First-principles data

| Crystal | Space group | Case | Functional | Remark | Result |
|---|---|---|---|---|---|
| Hf₀.₅Zr₀.₅O₂ in the antipolar Pbca structure with a cation-site Ge doping level of 6.25% | - | polar-phase (111) in-plane lattice, ε∥ = -2%, this phase in its lowest-energy epitaxial orientation, single quasirandom Hf₁₅Zr₁₅Ge₂O₆₄ supercell | r²SCAN+rVV10 | not checked against measurements | short lattice constant of the pseudocubic cell 4.974 Å; second-longest pseudocubic lattice parameter 5.017 Å; longest edge of the pseudocubic cell 5.199 Å |
| 4H-carborundum | - | (Si_C–C_Si) defect complex, 4H polytype, charge 0, Cs symmetry, local vibrational mode: the 4th highest of 4, mainly a stretch of C-C, in a phonon gap | DFT (r2SCAN) | its lab check passed, but had no case like this | wave number within the harmonic approximation 698 cm-1; harmonic LVM frequency (defect carbon as ¹³C instead of ¹²C) 696 cm-1; ω_harm (¹²C → ¹³C at one C 1.67 Å from defect C) 682 cm-1 |
| polar orthorhombic (Pca21) Hf0.5Zr0.5O2 with La on 6.25% of the cation sites and F on 3.12% of the anion sites | - | stress-free, one quasi-random Hf15Zr15La2O62F2 cell, single domain, axis 1 the long one and 3 along the polarization as counted from fluorite | DFT (LDA) | not checked against measurements | piezoelectric coefficient d33 -3.3 pm/V; piezoelectric coefficient d31 -1.4 pm/V; piezoelectric coefficient d32 -1.6 pm/V; piezoelectric coefficient d15 -1.8 pm/V; piezoelectric coefficient d24 9.5 pm/V; film piezoelectric modulus d33,f under substrate clamping, along c -4.44 pm/V |
| O₂ on Ru(0001) in the presence of preadsorbed Cp (1.3 × 10¹⁴ cm⁻²) | - | supercell area of 1.59 nm² | rev-vdW-DF2 | an adsorbed state may be short-lived; it may split as it lands | d(O_ads–Ru_surf), shortest 1.96 Å; O-O bond length of the adsorbed species 1.49 Å |
| amorphous Ga2O3 | - | - | DD-PBE0 | a learned potential made the glass | optical dielectric constant 3.26 |
| beta-trisilicon tetranitride | - | Ta_Si center, charge 0, spin 1/2, about Cs symmetry, nucleus: Si with 4 N at 1.70 to 1.73 Å, 3.2 Å from the atom with the most spin | DD-PBE0 on HSE06 geometries | the isotropic part lacks core polarization | A_iso(²⁹Si) -29.3 MHz; A_dip(²⁹Si) (A∥ = A_iso + 2A_dip) -1.99 MHz |
| reaction [MoO₂(OH)₂(H₂O)] + C₆H₈O₇ ⇌ [MoO₂(C₆H₇O₇)(OH)] + 2 H₂O in aqueous solution | - | ligand, in any protonation state: citrate | ωB97M-V/SMD//B3LYP-D4 with no outer waters | not checked against measurements, and ωB97M-V/SMD's mean absolute error on binding constants is 8.1 log units | log K at 25 °C 4.4; standard Gibbs free energy of reaction at 25 °C -25.0 kJ mol⁻¹ |
| MoSi₂(101̄1) surface reaction NH₂* → NH* + H* (hexagonal crystal structure, Si-terminated slab) | - | - | r²SCAN+rVV10//rev-vdW-DF2 | not checked against measurements | reaction energy E_rxn, non-interacting separate adsorbates 0.20 eV |
| boron monophosphide (BP) | No. 216 | four-layer hexagonal inclusion on (111), both faces combined, in a supercell with a 50 Å repeat | HSE06 on r²SCAN geometries | not checked against measurements; a shift away from the gap comes only from the repetition | calculated band-gap shrinkage 0.108 eV; valence-band offset relative to the perfect crystal (positive when the edge is higher) 0.148 eV; conduction band minimum relative to that of the pristine bulk 0.040 eV |
| model native oxide of Cu: Cu₂O(100), bridging OH coverage 5.6 per nm² | - | reaction O-[C3H9Si]* + Ru(EtCp)2 → O-Ru(EtCp)* + [C3H9Si]EtCp (Ru(EtCp)2 = bis(ethylcyclopentadienyl)ruthenium) at a full inhibitor layer of (dimethylamino)trimethylsilane (bound by SiMe3(NMe2) + H* → SiC3H9* + C2H7N; 2.8 per nm²), less one molecule per cell,, surface cell area 1.43 nm² | optB88-vdW//r²SCAN+rVV10 | not checked against measurements; from a constrained structure, not a true saddle | transition-state energy referenced to the reactants at infinite separation 4.15 eV; activation barrier relative to the adsorbed state 5.22 eV |
| product complex of the gas-phase protolysis CoCp2 + HI → CoCpI + CpH | - | doublet state | ωB97X-D3(BJ) | - | d(H–C) for the bond formed by the reaction 1.10 Å; Mayer bond order of the H–C bond formed in the reaction 0.92 |
| amorphous In-Ga-Zn oxide (In:Ga:Zn = 1:3:2) | - | O atom (bonded to 2 Ga and 2 Zn; 3.12 Å from the defect) at an O vacancy holding one H (charge +1; as H on metal; the missing O was bonded to 1 In and 3 Ga; nearest metals Ga at 1.6 Å, Ga at 2.3 Å, In at 2.4 Å, Ga at 2.5 Å and Ga at 3.1 Å) | DFT (r2SCAN) | not checked against measurements; a learned potential made the glass; without the cell's charged background, about 0.2 eV higher per unit of positive charge; with the core hole its sign may differ | O 1s XPS binding energy shift (initial-state approximation) referenced to the mean of all O sites in the defect-free film 0.81 eV; O 1s binding energy shift in the initial-state approximation, relative to the same atom without the defect 0.04 eV |
| La-doped anatase TiO₂ with 2 La substituting for Ti and 1 oxygen vacancy per 16 formula units | - | lowest-energy configuration found, relaxed to zero stress, space group P1, parent anatase axes with a ≤ b, single domain at 0 K and constant strain | r²SCAN+rVV10 with PBEsol's Born charges and ε∞ | this method missed its lab check; the anatase cell is partly reconstructed; functionals give different space groups; the cell is polar, so this may be a frozen ferroelectric's response | average static dielectric constant 43.1; total (electronic + ionic) dielectric constant along a 62.4; static relative permittivity along the b axis 41.2; εc(0) 25.8 |
| the reaction CH2CH(CH2)O* → CH2CH(CH)O* + H* on Rh(211) | - | - | RPBE//rev-vdW-DF2 | - | transition-state energy relative to the adsorbed reactant 0.69 eV |
| CH₂OH adsorbed on Br-precovered Mo(110) with 6.2 Br atoms per nm² | - | supercell area of 1.12 nm² | RPBE//rev-vdW-DF2 | the same calculation in rev-vdW-DF2 missed its lab check on clean surfaces | formation energy taking CH₄(g), H₂O(g) and H₂(g) as reference states 2.01 eV; weakening of adsorption relative to the clean surface (positive if weaker) 0.68 eV |
| a Ge dangling bond (backed by two Si and one Ge) near the interface of SiO2 on relaxed Si0.5Ge0.5(001) | - | 0.9 Å into the Si0.5Ge0.5 from interface 1, total charge 0, reaction: Ge• + H2 → Ge-H + H | r²SCAN + transition-state theory with a kT/h prefactor | one path at one site in one model; the released atom ends up bonded, not free; the same calculation in HSE06 missed its lab check | common logarithm of the forward rate coefficient in s⁻¹, with zero-point correction, at 125 °C -2.9; common logarithm of the forward rate coefficient in s⁻¹, with zero-point correction, at 400 °C 3.8; log10(k_rev/s⁻¹) with zero-point energy correction at 125 °C 0.1; log10(k_rev/s⁻¹) with zero-point energy correction at 400 °C 5.6 |
| a-InZnO (In:Zn = 1:3) | - | In atom (bonded to 5 O and 1 H; to 6 O without the defect; 2.42 Å from the defect) at an O vacancy holding two H (charge +2; as one H on metal and a hydroxyl; the missing O was bonded to 1 In and 3 Zn; nearest metals Zn at 1.9 Å, Zn at 1.9 Å, In at 2.4 Å, Zn at 2.5 Å and Zn at 3.0 Å) | HSE06 on r²SCAN geometries | such values missed their lab check, which had only other elements; a learned potential made the glass; the sign means little, as η is near 1 | ¹¹⁵In C_Q -224 MHz |
| a-GaZnO (Ga:Zn = 1:5) | - | Zn atom (bonded to 4 O; 3.70 Å from the defect) at an O vacancy (charge +2; the missing O was bonded to 4 Zn; nearest metals Zn at 2.4 Å, Zn at 2.5 Å, Zn at 2.5 Å, Zn at 2.7 Å and Zn at 3.6 Å) | DFT (r2SCAN) | such values missed their lab check; a learned potential made the glass | ⁶⁷Zn quadrupole coupling C_Q (eQV_zz/h) 19.4 MHz; η (EFG) 0.72 |
| gas-phase reaction Ir(Me-amd)(chd) → Ir(Me-amd) + chd | - | Me-amd: N,N'-dimethylacetamidinato, chd: 1,3-cyclohexadiene | a collision-limit estimate on ωB97M-V//PBE0-D3(BJ) | not checked against measurements | maximum possible log10 k∞ at 200 °C, k∞ in s⁻¹ -23.6; maximum possible log10 k∞ at 300 °C, k∞ in s⁻¹ -15.9; maximum possible log10 k∞ at 400 °C, k∞ in s⁻¹ -10.4 |
| protolytic elimination of HF from TaF₅ + HI to form TaF₄I in the gas phase | - | - | transition-state theory with Eckart tunneling on CCSD(T)//ωB97X-D3(BJ) | the same calculation in ωB97M-V missed its lab check on rates; its basis overbinds saddles with such heavy atoms, so the barrier is probably too low | log₁₀[k∞(100 °C)/(cm³ molec⁻¹ s⁻¹)] -18.5; log₁₀[k∞(200 °C)/(cm³ molec⁻¹ s⁻¹)] -17.3; log₁₀[k∞(300 °C)/(cm³ molec⁻¹ s⁻¹)] -16.5; log₁₀[k∞(400 °C)/(cm³ molec⁻¹ s⁻¹)] -15.9 |
| cobalt disilicide (CoSi₂) | No. 225 | freestanding 0.61-nm-thick (111)-oriented thin film, 6 atomic layers thick, terminated on each side by Si 0.77 Å above the next Co plane before relaxation, ordered top-side Cl adsorption at 8.2×10¹⁴ atoms/cm² | DFT (r2SCAN) | this method missed its lab check on elements' work functions | (Φ_top + Φ_bottom)/2 4.98 eV |
| one Fe atom on a free-standing 1H-WSe₂ sheet with an isolated W vacancy | - | at its adsorption site for approach from above, sheet supercell of 80 atoms | HSE06+rVV10 on r²SCAN+rVV10 geometries | - | absolute HOMO level on the vacuum scale, atom side -5.17 eV; energy of the lowest unoccupied state referenced to the atom-side vacuum level -4.55 eV |
| gaseous CHBr | - | name: bromomethylene | PBE0-D3(BJ)//ωB97X-D3(BJ) | a ground state's spin is unsure | vertical ionization potential 9.41 eV; adiabatic ionization potential 8.83 eV |
| Si(110):H with one H on every top-layer Si atom, plus 6.4 adsorbed H per nm² | - | reaction 1/2 H2(g) → H(surface), 1.25 nm² supercell | rev-vdW-DF2//r²SCAN+rVV10 | r2SCAN+rVV10 missed its lab check on metals; a rebuilt layer, which a real surface needn't reach | ΔEr averaged over coverage from 0 to this value 0.07 eV; average reaction energy from 4.8 per nm² to this coverage 0.03 eV |
| Cu (111), bare | - | bis(cyclopentadienyl)cobalt adsorbed on a full inhibitor layer of aniline (bound by aniline → C6H6N* + ½ H2; 5.4 per nm²), less one molecule per cell,, surface cell area 1.48 nm² | transition-state theory on optB88-vdW//r²SCAN+rVV10 | not checked against measurements; with estimated vibrations | Arrhenius desorption activation energy of the intact molecule at 250 °C 0.84 eV; log10 of the rate constant for non-dissociative desorption in s⁻¹ at 150 °C 6.4; log10 of the rate constant for non-dissociative desorption in s⁻¹ at 250 °C 8.3; log10 of the rate constant for non-dissociative desorption in s⁻¹ at 350 °C 9.6 |
| amorphous 4:2:3 indium-gallium-zinc oxide | - | In atom (bonded to 5 O; to 6 O without the defect; 2.31 Å from the defect) at an O vacancy (charge +2; the missing O was bonded to 2 In and 2 Ga; nearest metals Ga at 2.3 Å, In at 2.3 Å, Ga at 2.6 Å, In at 2.6 Å and In at 3.4 Å) | HSE06 on r²SCAN geometries | such values missed their lab check, which had only other elements; a learned potential made the glass | ¹¹⁵In C_Q -107 MHz |
| a-GaZnO (Ga:Zn = 5:1) | - | Ga atom (bonded to 4 O at 1.82 to 1.85 Å), melt-quench model no. 1, without defects | r²SCAN with semicore states | such values missed their lab check; a learned potential made the glass | gallium-71 quadrupolar coupling C_Q 19.0 MHz |
| gaseous Ta(NtBu)H3 | - | name: (tert-butylimido)trihydridotantalum | ωB97M-V without VV10//ωB97X-D3(BJ) | - | permanent electric dipole moment 0.31 D |
| (2,4-dimethylpentadienyl)(ethylcyclopentadienyl)ruthenium adsorbed on amorphous SiO2 with 4.1 Si-CH3 per nm² | - | not dissociated, surface concentration 0.69E14 cm-2 | HSE06-D3//r²SCAN+rVV10 | not checked against measurements; one small patch, and a learned potential made the glass | electronic adsorption energy ΔE_ads, exothermic negative -0.81 eV |
| Si-Si bond breaking in Si(OSiH₃)₃-SiH₃ (cluster model of Si with a native oxide overlayer, etchant: HF₂⁻, solvent: water) | - | 3 additional explicit water molecules, 1 M etchant, associative mechanism | ωB97M-V/SMD//B3LYP-D4 | this method missed its lab check; the change with temperature is unreliable; B3LYP-D4 and ωB97M-V disagree, so the saddle may be misplaced | Gibbs energy of activation at 80 °C taken as the largest increase from the reactants or any preceding minimum 87.7 kJ mol⁻¹; log10 of the Eyring rate constant per bond (s⁻¹) at 80 °C and 1 M etchant -0.1 |
| amorphous Al₂O₃ film surface with an areal OH density of 7.2/nm² | - | reaction C6H13S* + H2 → HexSH + H* at a full inhibitor layer of hexanethiol (bound by HexSH + OH* → C6H13S* + H2O; 4.5 per nm²), 10 Pa gas pressure, 1.11 nm² cell | transition-state theory on HSE06-D3(BJ)//r²SCAN+rVV10 | r2SCAN+rVV10 missed its lab check on layers' densities and losses; an upper limit; one patch of a glass that a learned potential made; the slab has a lower form | log10 of the net rate per site in s⁻¹ at 150 °C, for this reaction in the absence of competing ones -17.8; log10 of the net rate per site in s⁻¹ at 250 °C, for this reaction in the absence of competing ones -13.8; log10 of the net rate per site in s⁻¹ at 350 °C, for this reaction in the absence of competing ones -11.2; log10 of the net rate per site in s⁻¹ at 450 °C, for this reaction in the absence of competing ones -9.2 |
| metallic silver (Ag) | No. 225 | substitutional Be on the Ag site at the (111) intrinsic stacking fault | r²SCAN (VASP) | this method missed its lab check; no larger than its uncertainty | change in fault energy per 1% of sites, estimated for a dilute random solid solution -0.2 mJ/m² |